Computed values

Task: estimate the PET-OMat-S (machine-learned potential) result for rhombohedral NiPtSi4 (R-3m).
Answer: formation energy -0.36 eV/atom